DFT results

At the r2SCAN+rVV10 level, an O atom (in C4H10O3P; bonded to P, and to Si of the surface) of reacted BuPO3H2 (split into C4H10O3P (on Si) and H (on O)) on SiO2 (amorphous, dried, strained and exposed Si, free OH: 1.4/nm²) (adsorbate coverage of 0.69 per nm²) (remark: one small patch, and a learned potential made the glass; the surface is metastable, as it has a lower form; other products may be lower) shows a bond length O-P of 1.59 Å, a bond length O-Si (to the surface) of 1.65 Å and a height above the adsorbate-free surface's top heavy atom of -0.1 Å.